surface-bound CH3Cl on silicon-terminated NiSi2(111) by rev-vdW-DF2 → longest C-H bond length within the adsorbate 1.10 Å, C-Cl bond length within the adsorbate 1.80 Å